L10 VRh, silver incorporated on the vanadium sublattice, 1 out of 16 by vdW-DF3-opt2 → substitution energy 1.38 eV
Pb5Cd2Se2Te5 (space group Cm), Br substituting for Te (site 2 of 5), 1 in 15 by HSE06 → calculated largest energy gap near the Fermi level 0.705 eV, calculated E$_{gap}$ (HOMO-LUMO) 0.000 eV